First-principles data

YWB4 [Pbam] by r2SCAN+rVV10, with faces that a learned potential relaxed and DFT didn't -> energy of formation of a 5 nm nanocrystal based on surface slabs optimised with an ML potential instead of DFT -0.406 eV atom⁻¹
ErPd3Zn2 [P63/mmc] by r²SCAN -> mass density 10.27 g cm⁻³, E_compound − E_competing phases 5 meV per atom, density of states at the Fermi level 0.46 per eV per atom
(001)-oriented Cu3(AsO4)2 surface [P-1] by r²SCAN -> valence band maximum below the vacuum level 6.99 eV
InNbO3 [R-3] by HSE -> calculated direct gap Eg^dir 1.67 eV
RbBiTe2 [R-3m] by HSE -> calculated energy band gap 1.60 eV
Sc5Ni4Si6 [Immm], interstitial N (N_i) by r²SCAN -> binding energy of a single interstitial N atom 0.70 eV, relaxation volume Ω_rel of an interstitial nitrogen atom 3.4 Å³, change in total magnetization of the cell upon insertion of one N atom 0.00 μB
Ag3Sn2Ge3P6 [I-43m], interstitial Fe (Fe_i) by the study of a defect (r2SCAN, against HSE06's band edges) -> energy of formation of the defect with the Fermi energy at the gap centre, in the growth limit that favours it 2.79 eV, ΔEf of the interstitial (EF at mid-gap, μ of the pure element) 1.69 eV
Bi7Ga16CrS32 [I4] by r²SCAN (remark: the magnetic order is undecided) -> largest site-resolved magnetic moment 3.20 μB, magnetization 0.03 T, FM stabilisation energy against the most favourable competing order 0.0 meV per magnetic atom